{"compound": "α-GaN", "system": "substitutional Fe impurity at the Ga site next to a substitutional P impurity at the N site (Fe_Ga–P_N), charge 0, spin 5/2, about C3v symmetry, nucleus: Fe with 3 N at 1.95 Å and 1 P at 2.25 Å, part of the defect and with the most spin", "method": "HSE06", "remark": "transition-metal guests' couplings missed their lab check; the orbital term is left out, and may be large", "⁵⁷Fe hyperfine coupling constant A_1 (principal values A_1, A_2, A_3 in order of increasing magnitude) [MHz]": -12.9, "⁵⁷Fe hyperfine principal value of intermediate magnitude [MHz]": -12.9, "⁵⁷Fe hyperfine A-tensor principal value (largest in magnitude) [MHz]": -14.4, "core spin-polarisation part of the isotropic HFCC a_iso of ⁵⁷Fe [MHz]": -26.2}